compound & system & theory & remark & result \\
\hline
amorphous SiO2 with 4.1 OH per nm² & reaction O-H* + O-TiBr3* → (O)2TiBr2* + HBr (later ligand exchange; following O-H* + TiBr4 → O-TiBr3* + HBr; the grafted Ti is bonded to one O and one OH of the surface), 1.45 nm² cell & HSE06-D3(BJ)//r2SCAN+rVV10 & r2SCAN+rVV10 missed its lab check on barriers; one patch of a glass that a learned potential made & activation barrier 0.64 eV; E_b,rev referenced to the adsorbed products 0.44 eV \\
H-passivated Ge(001)-(2×1) & reaction AsH3(g) + H* → AsH2* + H2(g) (exchange with a surface group; the two bonds swap partners) at a surface Ge atom, A = 2.56 nm² per surface cell & rev-vdW-DF2//r2SCAN+rVV10 & not checked against measurements & activation energy from the adsorbed state 1.60 eV; E_TS relative to separated reactants 1.42 eV; E_b,rev referenced to the adsorbed products 2.01 eV; overall activation energy, largest rise from any state to a later one, with desorption included 1.60 eV \\
H-covered Si(111) with one adatom bound to each topmost Si & etch step (*Si)3Si(CH3) + H2O(g) → (*Si)2Si(CH3)(OH) + *SiH (H2O breaking the Si-Si back bond), simulation cell of 1.15 nm² & rev-vdW-DF2//r2SCAN+rVV10 & r2SCAN+rVV10 missed its lab check on barriers & activation energy from the adsorbed state 2.02 eV; TS energy relative to isolated reactants 1.90 eV; reverse activation barrier 1.59 eV \\
GeSe (amorphous) & reaction Ge-Se + NH3 → Ge-NH2 + H-Se of one molecule with one Ge-Se bond, at the bond site of the lowest-energy saddle point identified & r2SCAN+rVV10 & barely checked against measurements; a learned potential made the glass; probably about 0.2 eV too low, to judge by coupled cluster on molecules & energy barrier relative to the most stable pre-reaction complex at the bond 1.40 eV \\
hydroxylated α-Al2O3(0001), with 15.3 bridging OH per nm² & reaction O-SiH(NMe2)2* + H2O → O-SiH(NMe2)(OH)* + HNMe2 (co-reactant's ligand exchange; following O-H* + SiH(NMe2)3 → O-SiH(NMe2)2* + HNMe2; the grafted Si is bonded to one O of the surface), 1.37 nm² cell & rev-vdW-DF2//r2SCAN+rVV10 & r2SCAN+rVV10 missed its lab check on barriers; a higher saddle may lie on the way & activation energy from the adsorbed state 1.82 eV; TS energy relative to isolated reactants 1.16 eV; reverse activation barrier E_a,r with respect to the adsorbed products 2.42 eV \\
six-coordinate site of α-AlF3(01-12) & ligand transfer F* + Sn(acac)2 → acac* + SnF(acac), which hands acac to a top Al atom (originally bonded to 6 F), surface area of 1.92 nm² per cell & r2SCAN+rVV10 & this method missed its lab check on barriers; a lower path may exist; the saddle may be that of another motion & energy barrier referenced to an intermediate 1.37 eV; transition state energy with respect to the separated reactants -1.36 eV; reverse barrier height referenced to the adsorbed products 2.44 eV \\
β-phase Si3N4 (0001) surface functionalized with OH at 6.0 groups/nm² and NH at 6.0 groups/nm² & etch step (*N)2(*NH)SiF + HF(g) + HF(g) → (*N)(*NH)SiF2 + *NH + HF(g) (HF breaking the Si-N back bond (to *N), with a second HF as the proton's relay), simulation cell of 1.50 nm² & r2SCAN+rVV10 & this method missed its lab check on barriers; the surface is metastable, as it has a lower form & activation energy from the adsorbed state 1.20 eV \\
chlorine-passivated Si0.5Ge0.5(100)-2×1 surface with a single Cl bonded to every dimer atom & etch step (*Si)2SiCl2 + HCl(g) → (*Si)SiCl3 + *SiH (HCl breaking the Si-Si back bond; once the site has reacted with 1 HCl), Si site with initial bond lengths Si–Cl 2.06 and 2.07 Å, Si–Si 2.36 and 2.38 Å, cleavage of the 2.38 Å bond, 1.22 nm² surface cell & HSE06-D3(BJ)//r2SCAN+rVV10 & r2SCAN+rVV10 missed its lab check on barriers; includes the strain of a crowded layer; one random arrangement of the alloy; other bonds change too & activation energy from the adsorbed state 1.84 eV; TS energy relative to isolated reactants 1.66 eV; reverse activation barrier 0.77 eV; overall activation barrier ΔE‡ (largest uphill difference between any state and a subsequent one) 1.84 eV \\
La2Si2O7 (amorphous) & reaction La-O + H2 → La-H + H-O of one molecule with one La-O bond, for one 2.53 Å La–O linkage taken as typical, its attacked La having 8 bonds to O and its outgoing O bridging 4 La at 93°, 103° and 111° to the linkage & r2SCAN on r2SCAN+rVV10 geometries & barely checked against measurements; a learned potential made the glass; other bonds change too; probably about 0.2 eV too low, to judge by coupled cluster on molecules; the search is unsure in glasses with a metal & energy barrier relative to the most stable pre-reaction complex at the bond 1.58 eV \\
GaAs(110) (clean surface) & etch step (*As)2(*AsH)GaF → the surface without it + GaF(g) (GaF leaving; once the site has reacted with 1 HF), simulation cell of 1.35 nm² & r2SCAN+rVV10 & not checked against measurements; a spin crossing wasn't calculated; a structure isn't fully relaxed; it's only for a move to another site; the saddle may be that of another motion & energy barrier 2.66 eV; reverse activation barrier with respect to the adsorbed final state 0.97 eV \\